First-principles data

Crystal & Symmetry & System & Method & Linear absorption coefficient at a wavelength of 589 nm from HSE06 hybrid-functional bands [per μm] & HSE06 high-frequency dielectric constant in the independent-particle approximation & Constringence from HSE06 hybrid-functional bands \\
\hline
Zr$_3$GeO$_8$ & No. 121 & wavelength: 589 & HSE06 with independent particles & 0 & 4.19 & 44.2 \\